Task: estimate the r²SCAN+rVV10 result for a coherent epitaxial Mg layer on clean TiC(100).
Answer: misfit strain εm, fcc (100) reference at equal volume per atom (tensile positive) -3.5 %

Q: What does r²SCAN+rVV10 give for a pseudomorphic Ni film on fcc Co(111)?
A: The equibiaxial mismatch strain εxx = εyy relative to the film's own fcc (111) (tensile > 0) is 1.1 %.

Q: What does r²SCAN+rVV10 give for pseudomorphic Ni on Ir(100)?
A: The equibiaxial mismatch strain εxx = εyy relative to the film's own fcc (100) (tensile > 0) is 10.6 % and the epitaxial strain relative to bcc (100) at the same volume per atom (positive = tensile) is -1.5 %.

Task: estimate the r²SCAN+rVV10 result for a fully strained (unrelaxed in-plane) epitaxial Ta layer on W(100).
Answer: biaxial misfit strain relative to the film's own bcc (100) plane (tensile positive) -4.0 %